crystal  space group  system  functional  remark  result
Ti2N  P42/mnm  Fe dissolved, Δμi ≤ 0 and vacancy E_f ≥ 0 as the only bounds on the rich limits, no limits from other compounds  r²SCAN  not checked against measurements  equilibrium Ea for interstitial diffusion from the ground-state site, Ti-rich 1.76 eV; equilibrium Ea for interstitial diffusion from the ground-state site, N-rich 3.96 eV
TaC  Fm-3m  Pd dissolved, Δμi ≤ 0 and vacancy E_f ≥ 0 as the only bounds on the rich limits, no limits from other compounds  optB86b-vdW on r2SCAN geometries  not checked against measurements  equilibrium Ea for interstitial diffusion from the ground-state site, Ta-rich 7.43 eV; equilibrium Ea for interstitial diffusion from the ground-state site, C-rich 7.44 eV
Ni2Si  Pnma  Ir dissolved, Δμi ≤ 0 and vacancy E_f ≥ 0 as the only bounds on the rich limits, no limits from other compounds  r²SCAN  not checked against measurements; the whole cell distorts, so it may depend on the cell's size; this route is in doubt  equilibrium Ea for interstitial diffusion from the ground-state site, Ni-rich 4.89 eV; equilibrium Ea for interstitial diffusion from the ground-state site, Si-rich 5.68 eV
MoN  Pnma  Sn dissolved, Δμi ≤ 0 and vacancy E_f ≥ 0 as the only bounds on the rich limits, no limits from other compounds  RPBE on r2SCAN geometries  not checked against measurements; the perfect host can distort, which makes this less sure; this route is in doubt  equilibrium Ea for interstitial diffusion from the ground-state site, Mo-rich 9.17 eV; equilibrium Ea for interstitial diffusion from the ground-state site, N-rich 9.61 eV
Mo3Si  Pm-3n  Li dissolved, Δμi ≤ 0 and vacancy E_f ≥ 0 as the only bounds on the rich limits, no limits from other compounds  optB86b-vdW on r2SCAN geometries  not checked against measurements  equilibrium Ea for interstitial diffusion from the ground-state site, Mo-rich 4.71 eV; equilibrium Ea for interstitial diffusion from the ground-state site, Si-rich 4.73 eV
RhSi  Pnma  dissolved Li, rich limits set by the pure elements or spontaneous vacancies, ignoring other compounds  PBEsol on r2SCAN geometries  not checked against measurements  equilibrium Ea for interstitial diffusion from the ground-state site, Rh-rich 2.33 eV; equilibrium Ea for interstitial diffusion from the ground-state site, Si-rich 2.46 eV
ZrC  Fm-3m  Pt dissolved, Δμi ≤ 0 and vacancy E_f ≥ 0 as the only bounds on the rich limits, no limits from other compounds  optB86b-vdW on r2SCAN geometries  not checked against measurements  equilibrium Ea for interstitial diffusion from the ground-state site, Zr-rich 6.27 eV; equilibrium Ea for interstitial diffusion from the ground-state site, C-rich 5.44 eV
TaN  P-6m2  Cr dissolved, Δμi ≤ 0 and vacancy E_f ≥ 0 as the only bounds on the rich limits, no limits from other compounds  RPBE on r2SCAN geometries  not checked against measurements  equilibrium Ea for interstitial diffusion from the ground-state site, Ta-rich 9.65 eV; equilibrium Ea for interstitial diffusion from the ground-state site, N-rich 11.54 eV